DFT results

According to ωB97M-V without VV10//ωB97X-D3(BJ), gaseous InFCl (name: chlorofluoroindium) (remark: not checked against measurements) has an electronic contribution to the mean static polarizability of 8.03 Å³.